- Ru₇Nb (#225): PBEsol (remark: doubtful) density of states within about 0.2 eV of the Fermi energy 0.921 states/eV per atom
- Al₄PtRu₃ (#166): TM density of states within about 0.2 eV of the Fermi energy 0.346 states/eV per atom